Computed values

With HISS, we obtain for TiW2MoSi8 (Cmmm) a calculated band-gap energy of 0.0 eV.
With PBEsol, we obtain for BeAu<sub>2</sub>SiS<sub>4</sub> (I-4) (remark: doubtful) an orientationally averaged electronic relative permittivity ε<sub>r</sub>,∞ of 8.999 and an orientationally averaged refractive index in the long-wavelength limit of 3.000.
With HSE06, we obtain for SrPdAuSi2 (I-4m2) (-2.4% uniaxial strain along [110]) (remark: doubtful: the k-mesh, or the interpolation on it, may be too coarse) an energy relative to the unstrained structure of 2.490 meV/atom and a longitudinal stress in uniaxial tension (+) or compression (−) of -1.797 GPa.
With r2SCAN, we obtain for MgPb<sub>2</sub>SnSe<sub>4</sub> (C2/m) (at 2 gigapascals) a calculated band-gap energy of 0.5 eV.
With PBEsol, we obtain for ordered BaS<sub>0.5</sub>Se<sub>0.5</sub> (P4/mmm) (with the lattice vectors of Sr<sub>2</sub>SSe) a static ε<sub>r</sub> of 13.
Calculations on Cu2Ga2SeSTe2 (C2) with r²SCAN+D3(BJ)-ATM yield a volume of 23 Å3/atom.
Calculations on AuPt (P-6m2) with r2SCAN yield a crystal density of 16.19 g/cm^3, a ⟨d<sub>NN</sub>⟩ of 2.701 angstrom, a unit-cell edge length a of 4.147 angstrom, a cell length c of 2.701 angstrom and an average Pt-site bond length (8 nearest neighbors) of 2.737 angstrom.
With r2SCAN, we obtain for ordered CuAlS<sub>1.5</sub>Te<sub>0.5</sub> (C2) ((100) biaxial strain, ε<sub>∥</sub> = +2.25%, ε<sub>⊥</sub> = 0) (remark: without LO-TO splitting) a highest-frequency Γ mode without LO–TO splitting of 399 cm⁻¹.
Calculations on chalcopyrite cadmium silicon arsenide (I-42d) (+1.5% shear, axes [110] and [001]) with HSE06 yield a calculated smallest valence-to-conduction band gap at the same k-point of 1.408 eV, an energy relative to the unstrained structure of 0.813 meV/atom and a shear stress component of 0.724 GPa. When unstrained CdSiAs2 (chalcopyrite, I-42d) is measured, the band gap is 1.55 eV (at Γ).
With LDA (VWN), we obtain for Al2BPAs2 (P3m1) an electron band mass of 0.16 m₀.
Calculations on Fe<sub>3</sub>NiCo<sub>2</sub> (Cmmm) with EAM (force field) (remark: doubtful: it relaxed to a cell whose proportions differ from the given one's by over 8%; without LO-TO splitting) yield a highest-frequency Γ mode without LO–TO splitting of 310 cm⁻¹.
Calculations on ZrTiSe2S4 (Pm) with rVV10 yield a hole conductivity effective mass (directional harmonic mean) of 0.396 m₀, an isotropic shear modulus μ (Hill approximation) of 23.35 GPa, a Hill Young's modulus E<sub>H</sub> of 59.02 GPa, a maximum zone-centre vibrational frequency of the computational cell of 527.6 cm⁻¹, a ΔE<sub>mix</sub> vs. Pm ZrTiS<sub>6</sub> and Pm ZrTiSe<sub>6</sub> of 19.69 meV/atom and a Poisson's ratio ν<sub>H</sub> in the Hill approximation of 0.264.
With r2SCAN, we obtain for Cr2Tl (I4/mmm) a near-Fermi-level density of states (DOS, window half-width ≈ 0.2 eV) of 0.794 states/eV per atom, a Fermi velocity averaged over the Fermi surface of 3.487 10⁵ m/s, an isotropic shear modulus μ (Hill approximation) of 77.84 GPa, a Hill Young's modulus E<sub>H</sub> of 201.7 GPa, an elastic tensor component C<sub>11</sub> of 295.7 GPa and an elastic tensor component C<sub>12</sub> of 101.5 GPa.
With SevenNet-l3i5 (machine-learned potential), we obtain for Sr2OBrI (C2/m) a volume of 34 Å3/atom.
Calculations on AuSn (P6/mmm) with r²SCAN+SOC yield a near-Fermi-level density of states (DOS, window half-width ≈ 0.2 eV) of 0.471 states/eV per atom.
Calculations on Be<sub>2</sub>Si<sub>2</sub>N<sub>3</sub>Sb (C2) with r2SCAN yield a lowest ω<sub>opt</sub>(Γ) (< 0 if imaginary) of 144.4 cm⁻¹, an orientationally averaged electronic relative permittivity ε<sub>r</sub>,∞ of 6.175 and an orientationally averaged refractive index in the long-wavelength limit of 2.485.
Calculations on CdZn<sub>2</sub>SeTe<sub>2</sub> (P2) with PBEsol (remark: doubtful: the gap is so narrow that the bands may be inverted) yield an electron band mass of 0.05 m₀.
Calculations on alpha-tungsten diphosphide ((100) biaxial strain, ε = -3%) with r²SCAN+SOC yield a near-Fermi-level density of states (DOS, window half-width ≈ 0.2 eV) of 0.274 states/eV per atom.
With PBEsol, we obtain for Cd4ZnSeTe4 (I-4m2) (-2.25% biaxial strain in the (001) plane, other dimensions held) a calculated smallest valence-to-conduction band gap at the same k-point of 0.671 eV.
With PBEsol, we obtain for SrV2O6 (C2/m) a crystal density of 3.218 g/cm^3, a ⟨d<sub>NN</sub>⟩ of 1.793 angstrom, a unit-cell edge length a of 11.18 angstrom, a lattice parameter b of 3.681 angstrom, a cell length c of 7.289 angstrom and a cell angle beta (conventional cell) of 100.7 deg.
Calculations on wurtzite-derived zinc silicon nitride ((001) biaxial strain, ε = -1%) with PBEsol yield a volume of 10 Å3/atom.
With PBEsol, we obtain for W2N (R-3m) (at 8 GPa) (remark: without LO-TO splitting) a highest-frequency Γ mode without LO–TO splitting of 665 cm⁻¹.
Calculations on ordered MoS<sub>0.5</sub>SeTe<sub>0.5</sub> (P3m1) with BEEF-vdW yield a heat of formation of -0.4 eV/atom.
Calculations on BaMgAs<sub>2</sub> (P-6m2) with vdW-DF3-opt1 yield a volume of 28 Å3/atom.
Calculations on CaO3 (Aea2) (+0.5% biaxial strain in the (001) plane) with r2SCAN yield a unit-cell edge length a of 5.685 angstrom, a lattice parameter b of 6.110 angstrom, a cell length c of 5.579 angstrom, a crystal density of 3.019 g/cm^3, a ⟨d<sub>NN</sub>⟩ of 1.678 angstrom and a shortest Ca–neighbor distance in the first coordination shell of 2.373 angstrom.
Calculations on Mn<sub>2</sub>FeZn (F-43m) with r2SCAN (remark: without LO-TO splitting) yield a highest-frequency Γ mode without LO–TO splitting of 231 cm⁻¹.
Calculations on MgAgAs-type TiPtGe (uniaxially strained by +2% along [001]) with LDA (remark: without LO-TO splitting) yield a highest-frequency Γ mode without LO–TO splitting of 252 cm⁻¹.
With PET-OMat-S (machine-learned potential), we obtain for RhNiSb (P4/nmm) a bulk modulus B of 161 GPa.
With M06-SX, we obtain for ordered Ga<sub>0.75</sub>Al<sub>0.25</sub>P (Pmm2) a calculated band-gap energy of 2.3 eV.
Calculations on CaLaPt4 (F-43m) with PBEsol yield a heat of formation of -1.0 eV/atom.
Calculations on Ti<sub>6</sub>ZnGa (Pm-3) with PET-OMAD-S (machine-learned potential) yield a longitudinal acoustic velocity (polycrystalline average) of 5.802 km s⁻¹, a polycrystalline shear wave velocity of 3.193 km s⁻¹ and a Debye temperature from elastic constants of 425.1 K.
With PET-MAD-S 1.6 (machine-learned potential), we obtain for Cs2GaF5 (P4/mmm) a bulk modulus B of 28 GPa.